Computed values

SiTeSe (space group I212121) / r2SCAN+rVV10 / average volume per atom: 29.5 Å3/atom
SnIn$_{2}$CdP$_{4}$ (space group I$\bar{4}$2m) / r2SCAN+rVV10 / average volume per atom: 25.4 Å3/atom
Mo$_{3}$Fe$_{2}$CuO$_{12}$ (space group P$\bar{1}$) / r2SCAN+U / average volume per atom: 16.1 Å3/atom
Ti$_{4}$NiMg$_{3}$N$_{8}$ (space group P$\bar{4}$m2) / r2SCAN / average volume per atom: 9.5 Å3/atom